hexagonal Be2ZnBaO4 (#190), (0001) slab | r²SCAN | E_surf: 0.81 J m-2
monoclinic Hg3Sb2As4 (#15), (11-1) slab | r2SCAN+rVV10 | E_surf: 0.48 J m-2
orthorhombic Pt5SrSi2 (#71), (121) slab | r²SCAN | E_surf: 1.23 J m-2
monoclinic InMg2AgS4 (#8), (010) slab | r²SCAN | E_surf: 0.52 J m-2
orthorhombic Ti4HfN6 (#63), (013) slab | r²SCAN | E_surf: 2.06 J m-2
hexagonal Pt8LaSrB2 (#191), (0001) slab | r²SCAN | E_surf: 1.62 J m-2
alacranite (As8S9) (P2/c), (10-1) surface | r2SCAN+rVV10 | E_surf: 0.18 J m-2
Ta4Nb2W3 (P-3m1), (10-10) surface | r²SCAN | E_surf: 3.07 J m-2
chalcopyrite-type zinc tin phosphide, (102) slab | r²SCAN | E_surf: 0.87 J m-2
monoclinic Zn16Hg8Mg8OS31 (#8), (11-1) slab | r²SCAN | E_surf: 0.46 J m-2
orthorhombic Cu5PdLa2 (#63), (010) slab | r²SCAN | E_surf: 1.02 J m-2
tetragonal ordered Ba0.5Ca0.5Te2 (#125), (100) slab | r2SCAN+rVV10 | E_surf: 0.54 J m-2
tetragonal tantalum phosphide (#109), (001) slab | r²SCAN | E_surf: 2.65 J m-2
tetragonal CuZr4P (#124), (100) slab | r²SCAN | E_surf: 1.97 J m-2
orthorhombic ruthenium tetraboride (#59), (100) slab | r²SCAN | E_surf: 2.14 J m-2
hexagonal Y3SiN2 (#194), (21-30) slab | LDA | E_surf: 1.39 J m-2
orthorhombic dibarium silicide (#62), (100) slab | r2SCAN+rVV10 | E_surf: 0.60 J m-2
Zr5BN4 (C2/m), (101) surface | r²SCAN | E_surf: 1.62 J m-2
monoclinic OsTa11Si24 (#5), (021) slab | r²SCAN | E_surf: 2.12 J m-2
monoclinic Hg8Cs16I7Br24Cl (#8), (11-1) slab | r²SCAN | E_surf: 0.10 J m-2
monoclinic iron(III) niobate (#13), (011) slab | r²SCAN | E_surf: 1.01 J m-2
orthorhombic silver selenide (#62), (001) slab | r2SCAN+rVV10 (remark: perhaps lowered by a distortion) | E_surf: 0.58 J m-2
BaGe3O4 (P-62c), (21-30) surface | r²SCAN | E_surf: 0.37 J m-2
orthorhombic ordered Sn0.9375Ge0.0625O2 (#69), (001) slab | r²SCAN | E_surf: 1.37 J m-2
hexagonal Ni6ScGe4 (#187), (30-31) slab, no spin | r²SCAN | E_surf: 1.57 J m-2
tetragonal AlW2 (#136), (221) slab | r²SCAN | E_surf: 2.95 J m-2
monoclinic V2Sc2O7 (#12), (11-1) slab | r2SCAN+U+rVV10 | E_surf: 1.00 J m-2
orthorhombic BiSc2Te (#57), (010) slab | GGA-PBEsol | E_surf: 0.81 J m-2
tetragonal GaHf2 (#140), (112) slab | r²SCAN | E_surf: 1.98 J m-2
tetragonal HgCs2SiTe4 (#121), (110) slab | r2SCAN+rVV10 (remark: may be polar) | E_surf: 0.51 J m-2
orthorhombic MoV (#65), (110) slab | r²SCAN | E_surf: 3.23 J m-2
hexagonal NiCo4Ho (#187), (21-30) slab | r²SCAN | E_surf: 2.07 J m-2